Formula  Symmetry  System  Theory  Remark  Harmonic average of the effective mass of holes over crystal directions [m_e]
PbHfO3  Ima2  -  r2SCAN meta-GGA  -  1.338
hexagonal LiO  P63/mmc  +0.75% uniaxial strain along [1-100]  AM05  doubtful  2.630